Computed values

## ordered Ba0.5Sr1.5AuO2I in Cm, no. 8
r2SCAN results
static dielectric constant: 8.3

## RuSi in F-43m
PBEsol+DMFT results
largest persistent d-electron local moment in the paramagnet: 0.000 μ_B
maximum equal-time d-shell moment: 1.399 μ_B

## zincblende cadmium selenide, uniaxial strain ∥ [111]: +3%, transverse dimensions constant
MN15 results
theoretical smallest direct gap: 2.329 eV
expt.: unstrained CdSe (zincblende, F-43m): band gap 1.7 eV (300 K)

## GaTiZn in P-6m2, no. 187
PBEsol results
frequency of the lowest Γ-point optical mode (negative values denote imaginary frequencies): 82.75 1/cm
basal-plane ρ_e-ph at 300 K: 59.66 μΩ-cm
c-axis electron-phonon resistivity at 300 K: 16.49 μΩ-cm
λ_ep: 0.248
electron mean free path (EMFP) at 300 K: 7.155 nm